{"formula": "Ba2TiO3(TeO3)", "sg": "R3m", "xc": "r²SCAN", "ρ_calc [g/cm3]": 5.98, "ΔE vs. competing phases [meV per atom]": 102, "cohesive energy [eV per atom]": 5.46}
{"formula": "Mg-Pd-Pb compound MgPdPb", "sg": "F-43m", "xc": "r²SCAN", "ρ_calc [g/cm3]": 8.43, "ΔE vs. competing phases [meV per atom]": 77, "cohesive energy [eV per atom]": 3.28, "N(E_F) [per eV per atom]": 0.42}
{"formula": "mercury indium tantalum selenide HgIn2TaSe2", "sg": "P-6m2", "xc": "r²SCAN+rVV10", "ρ_calc [g/cm3]": 8.80, "ΔE vs. competing phases [meV per atom]": 21, "cohesive energy [eV per atom]": 3.78, "N(E_F) [per eV per atom]": 0.32}
{"formula": "Nd2TiN2S2", "sg": "I4/mmm", "xc": "r²SCAN", "ρ_calc [g/cm3]": 6.00, "ΔE vs. competing phases [meV per atom]": -21}
{"formula": "Hg2GeO4", "sg": "Fddd", "xc": "r²SCAN", "ρ_calc [g/cm3]": 8.60, "ΔE vs. competing phases [meV per atom]": 2, "cohesive energy [eV per atom]": 3.32}
{"formula": "ordered GeI0.5Cl1.5", "sg": "Pm", "xc": "r²SCAN+rVV10", "ρ_calc [g/cm3]": 3.58, "ΔE vs. competing phases [meV per atom]": 52, "cohesive energy [eV per atom]": 3.00}
{"formula": "cubic CaAuBi", "xc": "r²SCAN", "ρ_calc [g/cm3]": 8.99, "ΔE vs. competing phases [meV per atom]": -102, "cohesive energy [eV per atom]": 3.41, "N(E_F) [per eV per atom]": 0.09}
{"formula": "scandium nickel phosphide ScNiP", "sg": "Pnma", "xc": "r²SCAN+rVV10", "ρ_calc [g/cm3]": 5.43, "ΔE vs. competing phases [meV per atom]": -75, "cohesive energy [eV per atom]": 5.52, "N(E_F) [per eV per atom]": 0.05}
{"formula": "thorium platinum germanide ThPtGe", "sg": "P63mc", "xc": "r²SCAN", "ρ_calc [g/cm3]": 12.66, "cohesive energy [eV per atom]": 6.37, "N(E_F) [per eV per atom]": 0.218}
{"formula": "YCo3Ge2", "sg": "P6/mmm", "xc": "PBE", "ρ_calc [g/cm3]": 7.76, "ΔE vs. competing phases [meV per atom]": 36, "cohesive energy [eV per atom]": 4.92, "N(E_F) [per eV per atom]": 0.44}
{"formula": "strontium calcium phosphide SrCaP", "sg": "R3m", "xc": "PBEsol", "ρ_calc [g/cm3]": 2.38, "N(E_F) [per eV per atom]": 0.59}
{"formula": "CaY2PPo2", "sg": "P-3m1", "xc": "r²SCAN+rVV10", "ρ_calc [g/cm3]": 6.42, "ΔE vs. competing phases [meV per atom]": 32, "cohesive energy [eV per atom]": 4.83, "N(E_F) [per eV per atom]": 0.28}
{"formula": "ScO", "sg": "Pm-3m", "xc": "r²SCAN", "ρ_calc [g/cm3]": 3.79, "cohesive energy [eV per atom]": 6.21, "N(E_F) [per eV per atom]": 0.365}
{"formula": "cesium bismuth oxide CsBiO2", "sg": "C2/c", "xc": "vdW-DF-cx", "ρ_calc [g/cm3]": 6.59, "ΔE vs. competing phases [meV per atom]": -24}
{"formula": "yttrium gold silicide YAuSi", "sg": "P-6m2", "xc": "r²SCAN", "ρ_calc [g/cm3]": 8.36, "ΔE vs. competing phases [meV per atom]": 8, "cohesive energy [eV per atom]": 4.98, "N(E_F) [per eV per atom]": 0.49}
{"formula": "Pt-Cu-Al compound Pt3CuAl8", "sg": "R-3m", "xc": "LDA", "ρ_calc [g/cm3]": 7.31, "N(E_F) [per eV per atom]": 0.37}